First-principles data

Formula	Space group	Functional	Interband contribution to ε_2 at 3 eV	Interband contribution to ε_2 at 5 eV
CoCrN2	R3m, #160	DFT-r2SCAN	12	5.1